Computed values

Compound & Functional & Remark & d(Ti_ads–Si_surf), shortest [Å] & Shortest titanium-titanium bond from adsorbate to surface [Å] & d(Cl_ads–Ti_surf), shortest [Å] & Maximum Ti-C bond length within the adsorbate [Å] & Adsorbate C–C bond length [Å] & r(Ti–Cl) within the adsorbate [Å] \\
\hline
TiCpCl adsorbed on Si-terminated C49-TiSi2(021) (axes a < c < b) & rev-vdW-DF2 & the surface itself rearranges & 2.44 & 3.33 & 2.58 & 2.37 & 1.42 & 2.33 \\